Computed values

1. rhombohedral BiSbSe₃ [R3m, #160]: MS2 (remark: doubtful: it includes the strain energy of another functional's geometry) ΔE_f -0.28 eV atom⁻¹
2. tetragonal lithium silicide (Li₃Si₂) [P4/mbm, #127]: GGA-PBE (remark: doubtful) electronic DOS in a window of about ±0.4 eV centered on the Fermi energy 0.167 states/eV per atom
3. rhombohedral tungsten titanium carbide (WTi₃C₄) [R3̄m, #166], hafnium replacing titanium (site 2 of 2), 1-in-12 replacement: GGA-PBE electronic DOS in a window of about ±0.4 eV centered on the Fermi energy 0.284 states/eV per atom
4. GeSi2N4 [Imma], neutral Ge vacancy, 56-atom cell: HSE (remark: doubtful) calculated E_gap (HOMO-LUMO) 0.838 eV
5. 4H-SiC: PET-OMat-S (machine-learned potential) ΔE_f -0.26 eV atom⁻¹; vs expt.: formation enthalpy = -66.6 kJ/mol, or -0.345 eV/atom (4H)
6. monoclinic titanium tin selenide (TiSnSe₄) [C2/m, #12]: PBE+D3(BJ) length of lattice vector a 13.33 angstrom, unit cell dimension b 3.638 angstrom, c lattice constant 6.615 angstrom, density 5.740 g cm⁻³, average nearest-neighbor distance 2.598 angstrom, angle β between the conventional lattice vectors a and c 119.5 °
7. hexagonal diamond Sn [P6₃/mmc, #194], substitutional arsenic, 1-in-36 replacement: DFT-LDA (remark: doubtful: it includes the strain energy of another functional's geometry) ΔE_sub 0.49 eV
8. zinc-blende GaP [F-43m], (110) surface, 7.8 Å film: GGA-PBE calculated smallest direct gap 1.862 eV; vs expt.: bulk GaP (zincblende, F-43m): smallest direct gap = 2.8 eV (0 K)
9. orthorhombic VTiGe₂Si₂ [F222, #22], neutral germanium antisite on the titanium site, 36-atom simulation cell: r²SCAN electronic DOS in a window of about ±0.4 eV centered on the Fermi energy 0.398 states/eV per atom
10. K2TaNbO6 [Pm]: GGA-PBEsol (remark: doubtful: this method may have relaxed the cell to another structure than the given one) calculated width of the largest electronic gap close to E_F 1.873 eV, calculated E_gap (HOMO-LUMO) 1.873 eV; vs expt.: KTa0.5Nb0.5O3 (alloy): band gap = 3.6 eV
11. cubic titanium hafnium oxide (TiHfO₄) [F4̄3m, #216], erbium replacing hafnium, 1-in-4 replacement: r2SCANh (remark: doubtful) calculated width of the largest electronic gap close to E_F 5.156 eV; vs expt.: TiHfO4 (orthorhombic, Pbcn): optical gap = 3.42 eV (film, annealed, indirect allowed transition, XPS Hf:Ti 0.38:0.62, optical absorption)
12. tetragonal cobalt nickel ruthenium silicide (CoNi₂RuSi₈) [P4/mmm, #123]: PET-OMat-S (machine-learned potential) G_VRH 48.51 GPa, Young's modulus (Voigt–Reuss–Hill average) 132.1 GPa, max. Γ phonon freq. (computed cell) 410.6 cm-1, ΔE_mix vs. Pm3̄m Ni₃RuSi₈ and Pm3̄m Co₃RuSi₈ -9.826 meV/atom, ν (Hill average) 0.361